Within DFT (PBE), the orthorhombic NiCo2Fe3(100) surface [Cmmm, orthorhombic] (thickness t = 5.7 Å) is found to have a net spin moment of 2.13 μB/atom.
Within PBE+D3(BJ), hexagonal MoNbS4 [P-6m2, hexagonal] is found to have a lattice parameter a of 3.223 Å and a lattice parameter c of 11.95 Å.
Within PBE+D3(BJ), monoclinic ReWMoS6 [Cm, monoclinic] (remark: doubtful) is found to have a N(E) within ~0.4 eV of EF of 0.410 states/eV per atom.
Within vdW-DF-C09, the (010) surface of Bi4PO4Cl [C2/m] (5.7 Å film) (remark: doubtful) is found to have a work function φ of 3.60 eV.
Within DFT (PBE), the Hg_{Ga} defect in rhombohedral AlGaIn3P5 [R3m, rhombohedral] (1 out of 4) (remark: doubtful: it includes the strain energy of another functional's geometry) is found to have a substitutional energy of 1.71 eV.
Within PBE+D3(BJ), a (110)-oriented slab of ZnCdTe2 (thickness of about 9 Å, with substitution of the outermost Te by S) is found to have an ionization energy of 5.45 eV.
Within DFT (PBE), the B_{i}^0 defect in tetragonal SnInAg9Sb [P4mm, tetragonal] (24-atom supercell, referenced to the pure elements) (remark: doubtful) is found to have a ΔEf of 2.27 eV.
Within r2SCAN meta-GGA, Se substituting for N (site 2 of 4) in Ga5AlN4As2 [P3m1] (1 in 12) is found to have a lattice parameter a of 3.508 Å, a lattice parameter c of 17.30 Å, an average of the 4 shortest interatomic distances from the doping site of 2.502 Å and a relative variation of the volume per atom of 4.742 %.
The (001) surface of strontianite (SrCO3) [Pnma] (12.7 Å film) was studied in HSE06 hybrid DFT, where its electron affinity χ equals 0.85 eV.
trigonal GaBAs2 [P3m1, trigonal] was studied in MACE-MPA-0 (machine-learned potential), where its volume equals 18.7 Å³/atom.
The Ba_{Rb} defect in rock-salt RbH [Fm-3m, cubic] (1 out of 27) was studied in r2SCAN meta-GGA (remark: doubtful), where its substitutional energy equals 0.23 eV.
Within DFT (PBE), the tetragonal NiPt2Fe(110) surface [P4/mmm, tetragonal] (thickness t = 3.8 Å) is found to have a surface energy γ of 2.04 J/m².